Simulation summary

## LaAsO3 (R3m)
DFT-r2SCAN results
Hill-averaged shear modulus G_H: 11.83 GPa
VRH-averaged elastic modulus E: 32.86 GPa
second-order elastic constant C11: 127.3 GPa
second-order elastic constant C12: 97.39 GPa
second-order elastic constant C13: 41.96 GPa